DFT results

compound & symmetry & functional & binding energy of the direct exciton including lattice screening [eV] & direct exciton radius including ionic screening [Å] \\
\hline
Tl$_2$TeBr$_4$ & I4/mmm & Pollmann-Büttner model on r2SCAN+rVV10, with the ions' screening & 0.2684 & 3.8 \\